| crystal | functional | remark | result |
|---|---|---|---|
| a single Pt adatom at a B step (with a triangular microfacet) of Co(0001) | transition-state theory on RPBE | the same calculation in r2SCAN+rVV10 missed its lab check on barriers; the adatom is metastable, as it's lower once it enters or rearranges the surface; the prefactor is assumed, and may be tenfold off; only a scale, as the barrier is under 3 kT | Γ_ex per path for step descent at 250 °C 1.2e+11 s⁻¹; Γ_ex per path for step descent at 400 °C 2.1e+11 s⁻¹ |
| adsorbed Ti monomer at a type-B step (triangular microfacet) on Ag(111) | transition-state theory on RPBE with r²SCAN+rVV10's prefactor | the same calculation in r2SCAN+rVV10 missed its lab check on barriers; the adatom is metastable, as it's lower once it enters or rearranges the surface; the prefactor is assumed, and may be tenfold off; only a scale, as the barrier is under 3 kT | Γ_ex per path for step descent at 25 °C 1.4e+12 s⁻¹; Γ_ex per path for step descent at 100 °C 1.5e+12 s⁻¹; Γ_ex per path for step descent at 250 °C 1.5e+12 s⁻¹; Γ_ex per path for step descent at 400 °C 1.5e+12 s⁻¹ |
| isolated Al adatom at an Bi-alloyed A-type step edge on Al(111) (Bi in alternate edge sites) | transition-state theory on PBEsol with r²SCAN+rVV10's prefactor | the same calculation in r2SCAN+rVV10 missed its lab check on barriers; the adatom is metastable, as it's lower once it enters or rearranges the surface; the added element's arrangement is assumed; the prefactor is assumed, and may be tenfold off; only a scale, as the barrier is under 3 kT | Γ_ex per path for step descent at 25 °C 5.7e+11 s⁻¹; Γ_ex per path for step descent at 100 °C 8.3e+11 s⁻¹; Γ_ex per path for step descent at 250 °C 1.3e+12 s⁻¹; Γ_ex per path for step descent at 400 °C 1.6e+12 s⁻¹ |
| Co adatom at a close-packed Nb(110) step | transition-state theory on RPBE with PBEsol's prefactor | the same calculation in r2SCAN+rVV10 missed its lab check on barriers; functionals disagree on its spin; the slab's magnetism may be an artefact; the prefactor is assumed, and may be tenfold off | Γ_ex per path for step descent at 25 °C 76000 s⁻¹; Γ_ex per path for step descent at 100 °C 2.4e+06 s⁻¹; Γ_ex per path for step descent at 250 °C 1.2e+08 s⁻¹; Γ_ex per path for step descent at 400 °C 1e+09 s⁻¹ |
| a single Zr adatom at an A step (with a square microfacet) of Pt(111) | transition-state theory on r²SCAN+rVV10 with PBEsol's prefactor | this method missed its lab check on barriers; the adatom is metastable, as it's lower once it enters or rearranges the surface; the slab's magnetism may be an artefact; the prefactor is assumed, and may be tenfold off; only a scale, as the barrier is under 3 kT | Γ_ex per path for step descent at 25 °C 5e+11 s⁻¹; Γ_ex per path for step descent at 100 °C 7.1e+11 s⁻¹; Γ_ex per path for step descent at 250 °C 1.1e+12 s⁻¹; Γ_ex per path for step descent at 400 °C 1.3e+12 s⁻¹ |
| a single Al adatom at an A step (with a square microfacet) of Zn(0001) | transition-state theory on RPBE with r²SCAN+rVV10's prefactor | the same calculation in r2SCAN+rVV10 missed its lab check on barriers; the adatom is metastable, as it's lower once it enters or rearranges the surface; the prefactor is assumed, and may be tenfold off; only a scale, as the barrier is under 3 kT | Γ_ex per path for step descent at 25 °C 2.3e+12 s⁻¹; Γ_ex per path for step descent at 100 °C 2.4e+12 s⁻¹; Γ_ex per path for step descent at 250 °C 2.4e+12 s⁻¹; Γ_ex per path for step descent at 400 °C 2.5e+12 s⁻¹ |
| a single Ta adatom at an A step (with a square microfacet) of Re(0001) | transition-state theory on RPBE with r²SCAN+rVV10's prefactor | the same calculation in r2SCAN+rVV10 missed its lab check on barriers; the prefactor is assumed, and may be tenfold off | Γ_ex per path for step descent at 25 °C 30 s⁻¹; Γ_ex per path for step descent at 100 °C 4500 s⁻¹; Γ_ex per path for step descent at 250 °C 1.4e+06 s⁻¹; Γ_ex per path for step descent at 400 °C 3.2e+07 s⁻¹ |
| Zn monomer at an A step (square microfacet) on Rh(111) | transition-state theory on RPBE with PBEsol's prefactor | the same calculation in r2SCAN+rVV10 missed its lab check on barriers; the prefactor is assumed, and may be tenfold off | Γ_ex per path for step descent at 25 °C 1.4 s⁻¹; Γ_ex per path for step descent at 100 °C 390 s⁻¹; Γ_ex per path for step descent at 250 °C 240000 s⁻¹; Γ_ex per path for step descent at 400 °C 8.2e+06 s⁻¹ |